First-principles data

GeMoO5 (space group C2/m) by r2SCAN+rVV10 -> total magnetic moment per atom 0.0 μ_B/atom
TiMoC2 (titanium molybdenum carbide) (space group P63/mmc) by r2SCAN -> total magnetic moment per atom 0.0 μ_B/atom
WGaSi (tungsten gallium silicide) (space group P4/nmm) by r2SCAN -> total magnetic moment per atom 0.0 μ_B/atom
Cs3Hg2SnBi intermetallic (space group P21/m) by r2SCAN -> total magnetic moment per atom 0.0 μ_B/atom
NiPdF4 (space group P4/mmm) by r2SCAN+U -> total magnetic moment per atom 0.0 μ_B/atom
CuPI5 (space group P21) by HSE06+D3 -> total magnetic moment per atom 0.0 μ_B/atom
MgScAlO4 (space group R3m) by r2SCAN -> total magnetic moment per atom 0.0 μ_B/atom
TaCoSi2 (tantalum cobalt silicide) (space group P1) by r2SCAN (remark: the magnetic order is undecided) -> total magnetic moment per atom 0.0 μ_B/atom
ZnSnO (zinc tin oxide) (space group Pm) by r2SCAN+rVV10 -> total magnetic moment per atom 0.0 μ_B/atom
NdInVN3 (space group Imm2) by r2SCAN (remark: 4f moments left out) -> total magnetic moment per atom 0.0 μ_B/atom
Pd2S (palladium sulfide) (space group Pbam) by r2SCAN+rVV10 -> total magnetic moment per atom 0.0 μ_B/atom
PdSc2O4 (palladium scandium oxide) (space group P-1) by r2SCAN -> total magnetic moment per atom 0.0 μ_B/atom
PdCu2Sb2 (palladium copper antimonide) (space group P63/mmc) by PBEsol -> total magnetic moment per atom 0.0 μ_B/atom
Ni2FeF7 (nickel iron fluoride) (space group P-1) by r2SCAN+U -> total magnetic moment per atom 0.3 μ_B/atom
Mn13Si2 (space group Cmmm) by r2SCAN -> total magnetic moment per atom 0.2 μ_B/atom
Zn3In2O4 (zinc indium oxide) (space group R-3m) by r2SCAN -> total magnetic moment per atom 0.0 μ_B/atom
CuCo2O3 (copper cobalt oxide) (space group P63mc) by r2SCAN+U -> total magnetic moment per atom 0.0 μ_B/atom
Ti7B3 (titanium boride) (space group P63mc) by r2SCAN -> total magnetic moment per atom 0.0 μ_B/atom
YNbCo intermetallic (space group I4/mmm) by r2SCAN -> total magnetic moment per atom 0.0 μ_B/atom
B5C2 (space group P21/c) by r2SCAN -> total magnetic moment per atom 0.0 μ_B/atom
V4AlC4 (vanadium aluminum carbide) (space group I4/m) by r2SCAN -> total magnetic moment per atom 0.0 μ_B/atom
CsBiSe2 (cesium bismuth selenide) (space group R-3m) by r2SCAN+rVV10 -> total magnetic moment per atom 0.0 μ_B/atom
Li6Ni2CuN3 (lithium nickel copper nitride) (space group P-3m1) by r2SCAN -> total magnetic moment per atom 0.0 μ_B/atom
SrFe2TeO6 (space group Cmc21) by r2SCAN -> total magnetic moment per atom 0.0 μ_B/atom
MgPdBi2 intermetallic (space group P3m1) by r2SCAN+rVV10 -> total magnetic moment per atom 0.0 μ_B/atom
CoTcO3 (space group R-3) by r2SCAN+U -> total magnetic moment per atom 0.0 μ_B/atom
Sr2ZnO2(SeO4) (space group P1) by r2SCAN -> total magnetic moment per atom 0.0 μ_B/atom
Tl2NiGeO5 (space group P2/m) by r2SCAN+U (remark: the magnetic order is undecided) -> total magnetic moment per atom 0.0 μ_B/atom
Na2Li4Ti4Te9 (sodium lithium titanium telluride) (space group P3m1) by r2SCAN (remark: the magnetic order is undecided) -> total magnetic moment per atom 0.2 μ_B/atom
NaCaAs (sodium calcium arsenide) (space group F-43m) by HSE06 -> total magnetic moment per atom 0.0 μ_B/atom
Rh2S3 (space group R-3) by r2SCAN -> total magnetic moment per atom 0.0 μ_B/atom
Sr5Sn2Ge (strontium tin germanide) (space group Pbcm) by r2SCAN -> total magnetic moment per atom 0.0 μ_B/atom